## PdPtS2 (space group Pmmm), holes
HSE06+SOC results
S at carrier concentration 1e+18 cm⁻³ and T = 900 K: 538 μV K⁻¹
S at carrier concentration 1e+19 cm⁻³ and T = 900 K: 538 μV K⁻¹
S at carrier concentration 1e+20 cm⁻³ and T = 900 K: 346 μV K⁻¹
S at carrier concentration 1e+21 cm⁻³ and T = 900 K: 171 μV K⁻¹